First-principles data

[r²SCAN+U+rVV10] CoNpI6 in C2/m: net magnetic moment = 0.00 μB/atom
[DFT-r2SCAN] AlGa2Ir2FeZr3 in Cm, #8: net magnetic moment = 0.22 μB/atom